First-principles data

| Formula | System | Method | Remark | Transition-state level, with the zero of energy at the separated reactants [eV] | Reaction barrier from the adsorbed state [eV] |
|---|---|---|---|---|---|
| amorphous SiO2 dried to 1.4 free OH per nm², with strained Si atoms exposed | reaction MoO2Cl2 → MoO2Cl2* (in which the surface's O-Si bond parts) at a full inhibitor layer of aniline (bound by aniline → C6H6N* + H*; 1.4 per nm²), less one molecule per cell,, slab cell with a surface area of 1.45 nm² | optB88-vdW//r²SCAN+rVV10 | not checked against measurements; an unconfirmed saddle; one patch of a glass that a learned potential made; the slab has a lower form | -0.59 | 0.32 |